DFT results

Y2InAlO6 (R3)
functional: r2SCAN
CBM effective mass: 0.45 m_e

trigonal TiSi3O8 (P3m1)
functional: r2SCAN
E_f: -3.06 eV per atom

ferroelectric lithium niobate, Pb replacing Li, substitution level 1/8
functional: PBE
length of lattice vector a: 5.335 Å
cell parameter along the c axis: 13.95 Å
average distance from the impurity site to the 6 nearest atoms: 2.522 Å
relative change in mean atomic volume: 5.421 %

aluminum nitride, thin (110)-oriented layer, thickness ≈ 11 Å, Ga substituted for the outermost Al
functional: PBEsol
ionization potential (IP): 6.03 eV